Computed values

crystal & symmetry & method & remark & volume [Å³/atom] \\
\hline
Sn4GeS4Se6 & Cm & r²SCAN+D3(BJ)-ATM & - & 24.7 \\
Pt2AuZn7 & P3m1, no. 156 & SevenNet-0 (machine-learned potential) & - & 17.0 \\
BaIn2Ir4Sn4 & I-42m, no. 121 & r²SCAN+D3(BJ) & - & 21.9 \\
Ru3Ir2Co & P-3m1 & GGA-PBEsol & - & 13.2 \\
PtCo2Ni2Al5 & Cm, no. 8 & GGA-PBEsol & - & 12.1 \\
BaIn2Te4 & P4/nbm, no. 125 & r²SCAN & - & 38.7 \\
Ta3Ga2N & P4132 & r²SCAN+rVV10 & - & 14.1 \\
Na4La2TcReN8 & C2, no. 5 & GGA-PBEsol & - & 17.3 \\
MgSbTe2Br & C2/m, no. 12 & MACE-MPA-0 (machine-learned potential) & - & 33.8 \\
ZrCo5NiSi6 & Cmm2, no. 35 & MACE-MPA-0 (machine-learned potential) & - & 12.1 \\
CaNi2Pd2Ga6 & Amm2, no. 38 & r²SCAN & - & 15.8 \\
Ti4CuNi & P4/mmm, no. 123 & EAM (force field) & doubtful: it relaxed to a cell whose proportions differ from the given one's by over 8% & 15.5 \\
Li2AlGaSe4 & P-42m & PET-MAD-S 1.6 (machine-learned potential) & - & 23.0 \\
Co2ZnSi & Fm-3m, no. 225 & MACE-MPA-0 (machine-learned potential) & - & 11.2 \\
MgYCu2 & Fm-3m & r²SCAN & - & 18.1 \\
Zr2SnMo3Se12 & P312 & rev-vdW-DF2 & - & 22.7 \\